Calculations on a surface Ti atom (bonded to 9 Si, and to N of the adsorbate; 2.1 Å below the adsorbate-free surface's top heavy atom) beside reacted NF3 (split into N (on Si and Ti), F (on Si) and 2 × F (on Ti)) on bare C54-TiSi2(001) (coverage 0.64 per nm²) with RPBE ΔSCF on r2SCAN+rVV10 geometries (remark: its lab check passed, but had no case like this; the thin slab distorts; the surface is metastable, as it has a lower form; its calibration, in a metal, may not carry over; other products may be lower) yield a core-level Ti 2p3/2 binding energy (from the Fermi level, calibrated to one measured line) of 453.68 eV. Calculations on a surface Ti atom (bonded to 5 N, and to N of the adsorbate; 0.2 Å above the adsorbate-free surface's top heavy atom) beside the adsorbed product of the step SiMe3(NMe2) → SiMe3* + NMe2* on bare TiN(100) (coverage 0.86 per nm²) with r2SCAN ΔSCF on r2SCAN+rVV10 geometries (remark: its lab check passed, but had no case like this; its calibration, in a metal, may not carry over; the product may have lower forms) yield a core-level Ti 2p3/2 binding energy (from the Fermi level, calibrated to one measured line) of 455.19 eV. Calculations on a Ti atom (bonded to 6 N at 2.07 to 2.17 Å; bonded to the added N; in the electrode's outer plane) at interstitial N (2.1 Å into the monoclinic HfO2(010) from the electrode's outer plane) in a stack of monoclinic HfO2(010) between TiN(001) electrodes with r2SCAN ΔSCF (remark: atoms' shifts narrowly missed their lab check; one small model of the interface; the stack has a lower, rebuilt form; includes a wider rearrangement of the stack; atoms move off their sites) yield a core-level Ti 2p3/2 binding energy (from the Fermi level, calibrated to one measured line) of 455.36 eV and a core-level Ti 2p binding-energy shift (relative to the mean line inside the electrode without the defect) of 0.27 eV. Calculations on a surface Ti atom (bonded to 4 O, and to O of the adsorbate; 1.5 Å below the adsorbate-free surface's top heavy atom) beside the adsorbed product of the step OH* + CF3COOH → O2CCF3* + H2O on hydroxylated anatase TiO$_{2}$(001) at a terminal OH coverage of 4.7 nm⁻² (at a coverage of 0.78/nm²) with r2SCAN ΔSCF on r2SCAN+rVV10 geometries (remark: its lab check passed, but had no case like this; the real surface's full reconstruction is left out; its calibration, in a metal, may not carry over; the product may have lower forms; less sure for a transition metal in a compound) yield a core-level Ti 2p3/2 binding energy (from the vacuum level of the adsorbate-free surface, calibrated to one measured line) of 463.43 eV.